formula & case & functional & remark & ground-state q$_{Bader}$(Mg) [e] & Bader charge difference Δq of Mg (defective minus pristine crystal) [e] \\
\hline
magnesium oxide & $\mathrm{Co_{Mg}}$, charge +1, atom: Mg with 6 O at 2.08 to 2.25 Å, 4.2 Å from the defect & r2SCAN & the ground state's spin is unsure & 1.67 & 0.00 \\